Q: What does DFT (LDA) give for ordered Ga0.25Al0.25In0.5As (space group P2/m, No. 10) (remark: doubtful: it includes the strain energy of another functional's geometry)?
A: The ΔE_mix vs. P2/m GaAl3As4 and P2/m GaIn3As4 is 29.43 meV/atom.